Simulation summary

DFT (PBEsol) predicts that the (10-10) surface of V2Mo3Cr4 in P-3m1 (3.6 Å film) has an electron work function of 4.14 eV.
DFT-LDA predicts that the (010) surface of Y2IrGe in P21/m (8.2 Å film) has an electron work function of 3.81 eV.
HISS predicts that the (110) surface of MgScZnIn in F-43m (21.6 Å film) has an electron work function of 4.22 eV.
HSEsol gives the (110) orthorhombic La4GeP2 surface in Cmcm (8.1 Å thin film) an electron work function of 2.36 eV.
HISS predicts that the (110) half-Heusler RuHfSb surface (4.4 Å thin film) has an electron work function of 4.09 eV.
DFT (PBEsol) gives the (101) tetragonal AlCo8 surface in I4/mmm (9.4 Å thin film) an electron work function of 4.49 eV.
vdW-DF3-opt1 predicts that the (110) tetragonal Zn2PtTa surface in P4mm (6.0 Å thin film) has an electron work function of 4.72 eV.
r2SCAN meta-GGA gives the (11-20) surface of Y2CuAl3 in P3m1 (6.6 Å film) an electron work function of 3.91 eV.
HSE06 hybrid DFT gives the (110) cubic InCu2Gd surface in Fm-3m (9.3 Å thin film) an electron work function of 3.44 eV.
MS-PBEl predicts that a nanosheet of TiHf2Se4Te2 has an electron work function of 4.95 eV.
HSEsol gives the (110) tetragonal Al2CuAg3 surface in P4mm (10.7 Å thin film) an electron work function of 4.50 eV.
N12 gives the (101) tetragonal Ir5Sc4Y surface in P4/mmm (9.5 Å thin film) (remark: doubtful) an electron work function of 3.12 eV.
HISS predicts that a thin film exposing the (110) face of Ir2Sc3Mg (slab thickness of about 9 Å, indexed in the ordered cell, Ir atoms nearest the surface replaced with Pt) (remark: doubtful: this k-mesh is coarse for a metal) has an electron work function of 3.84 eV.
MVS predicts that the (100) surface of PdAu4In in C2/m (13.0 Å film) has an electron work function of 4.51 eV.
r²SCAN+SOC predicts that the (101) tetragonal Al4Ti2Hf surface in I4/mmm (4.1 Å thin film) has an electron work function of 4.37 eV.
DFT (PBEsol) gives the (001) orthorhombic In4IrLa surface in Pmma (22.3 Å thin film) an electron work function of 3.39 eV.
DFT (PBEsol) predicts that the (100) monoclinic PdNb surface in C2/m (9.1 Å thin film) has an electron work function of 4.50 eV.
HSE12s predicts that the (010) monoclinic ordered Hf0.5Zr0.5WC2 surface in C2/m (4.7 Å thin film) has an electron work function of 3.98 eV.
DFT (PBEsol) predicts that the (11-20) hexagonal Pd2La2SiAs surface in P-6m2 (8.6 Å thin film) has an electron work function of 3.83 eV.
HSE06 hybrid DFT predicts that the (110) tetragonal Ni4Ir surface in I4/m (11.9 Å thin film) (remark: doubtful) has an electron work function of 4.28 eV.
HSE06 hybrid DFT predicts that the (100) surface of ScPdCu in Cmcm (8.5 Å film) has an electron work function of 4.03 eV.
r²SCAN+SOC gives the (11-20) hexagonal ZnPtBa surface in P-6m2 (4.4 Å thin film) an electron work function of 2.64 eV.
TM gives a (010) film of Ir2Pt (about 12 Å thick, with Rh for the outermost Ir) an electron work function of 5.39 eV.
HSEsol predicts that the (100) orthorhombic Zn2Ag3Mg3 surface in Immm (8.3 Å thin film) has an electron work function of 3.71 eV.